First-principles data

Calculations on the reaction Ru(dmbd)(CO)3 → Ru(dmbd)(CO)2* + CO (neutral ligand's displacement; dmbd = 2,3-dimethylbutadiene) on β-Si3N4(0001) bearing 6.0 NH2 groups and 6.0 NH groups per nm² (slab model with a 1.50 nm² lateral cell) with rev-vdW-DF2//r²SCAN+rVV10 (remark: not checked against measurements) yield an activation energy from the adsorbed state of 1.58 eV, an ETS relative to separated reactants of 1.10 eV, an activation energy of the reverse reaction starting from an intermediate of 0.92 eV and an overall energy barrier including desorption (largest rise from any state to a later one) of 1.58 eV.
With r²SCAN+rVV10, we obtain for the reaction O-H* + SiMe2(NMe2)2 → O-SiMe2(NMe2)* + HNMe2 (SiMe2(NMe2)2 = bis(dimethylamino)dimethylsilane) on OH-covered Cu2O(100) (5.6 bridging OH per nm²), a model for native Cu oxide (1.43 nm² of surface per supercell) (remark: this method missed its lab check on barriers) an activation barrier from the adsorbed state of 0.84 eV and an ETS relative to the separated reactants of -0.23 eV.
With rev-vdW-DF2//r²SCAN+rVV10, we obtain for the reaction C6H5FN* + H* → FC6H4NH2 at a full inhibitor layer of FC6H4NH2 (bound by FC6H4NH2 + OH* → C6H5NF* + H2O; 3.6 per nm²) on amorphous Al2O3 film surface with an areal OH density of 7.2/nm² (1.11 nm² of surface per supercell) (remark: r2SCAN+rVV10 missed its lab check on layers' densities and losses; one patch of a glass that a learned potential made; the slab has a lower form) a ΔE‡ of 0.78 eV, a reaction energy to the adsorbed products of 0.23 eV, a reaction energy with products at infinite separation of 1.27 eV and a byproduct desorption energy, E_des of 1.03 eV.
With HSE06-D3(BJ)//r²SCAN+rVV10 with a ωB97M-V cluster correction, we obtain for the etch step (*O)3Si(CH3) + HCl(g) → (*O)3SiCl + CH4(g) (HCl replacing CH3) on a-SiO2 with Si-CH3 species at an areal density of 4.1 nm⁻² (four-coordinate Si site, Si-O = 1.61/1.64/1.66 Å and Si-C = 1.84 Å in the initial state, 1.84 Å bond dissociates, 1.45 nm² periodic cell) (remark: r2SCAN+rVV10 missed its lab check on barriers; may include the release of crowding strain; one patch of a glass that a learned potential made; one site of one small amorphous model) an activation energy from the adsorbed state of 2.39 eV, a TS energy relative to isolated reactants of 2.02 eV and a reverse barrier from the adsorbed products of 3.24 eV.